DFT results

amorphous In-Ga-Zn-O (In:Ga:Zn = 2:3:1), O atom (neighbours Zn at 1.91 Å (which has 4 O), In at 2.09 Å (5 O), In at 2.11 Å (5 O); 2.46 Å from the defect) at an O vacancy (charge 0; the missing O was bonded to 2 In and 1 Ga; nearest metals Ga at 1.5 Å, In at 1.7 Å, In at 2.5 Å, Ga at 2.8 Å and Zn at 3.1 Å), 1 eV broadening, energy scale calibrated to ZnO's measured peak | r²SCAN with a full core hole (remark: such values missed their lab check; a learned potential made the glass) | energy position of peak 5 of 5 in the O K-edge X-ray absorption near-edge structure: 547.2 eV